With HSEsol, we obtain for Cl substituting for S (site 4 of 5) in Sn4S5Te3 (P3m1) (1 in 15) a density of states within about 0.4 eV of the Fermi energy of 0.276 states/eV per atom.

With OFR2, we obtain for neutral V_Sb (8-fold site) in tetragonal SnHf2Sb3 (#115) (24-site supercell) a density of states within about 0.4 eV of the Fermi energy of 0.436 states/eV per atom.